{"formula": "Mo7VHg8O32", "sg": "P2", "xc": "r2SCAN meta-GGA", "remark": "the magnetic order is undecided", "highest magnetic moment on any atom [Bohr magnetons]": 0.41, "J_s [T]": 0.02, "energy change from FM to the most stable non-FM ordering [meV per magnetic atom]": 0.0}
{"formula": "Ga18In16MnSiAs36", "sg": "Pm", "xc": "r2SCAN+rVV10", "highest magnetic moment on any atom [Bohr magnetons]": 4.11, "J_s [T]": 0.00, "energy change from FM to the most stable non-FM ordering [meV per magnetic atom]": -5}
{"formula": "Nb8InO14", "sg": "Pbam", "xc": "r2SCAN meta-GGA", "remark": "the magnetic order is undecided", "highest magnetic moment on any atom [Bohr magnetons]": 0.06, "J_s [T]": 0.04, "abs(P(E_F)) [%]": 65, "energy change from FM to the most stable non-FM ordering [meV per magnetic atom]": 4}
{"formula": "MoCuCa2O6", "sg": "P21/c", "xc": "r2SCAN+U", "highest magnetic moment on any atom [Bohr magnetons]": 0.67, "J_s [T]": 0.00, "energy change from FM to the most stable non-FM ordering [meV per magnetic atom]": -8}